First-principles data

We ran RPBE//rev-vdW-DF2 on the dissociation of adsorbed CH3C(CH)CHC(CH2)CH3 into adsorbed CH3C(CH)CHC(CH)CH3 and H on Ru(10-15) and found that its intrinsic activation energy of the surface step, from the adsorbed reactant is 0.32 eV.
We ran r²SCAN+rVV10//rev-vdW-DF2 on the dissociation of adsorbed AlCl3 into adsorbed AlCl2 and Cl on Mo(321) (remark: the same calculation in rev-vdW-DF2 missed its lab check; it probably has a faster way to split) and found that its intrinsic activation energy of the surface step, from the adsorbed reactant is 0.13 eV and its ETS relative to the gas-phase reactant is -3.75 eV.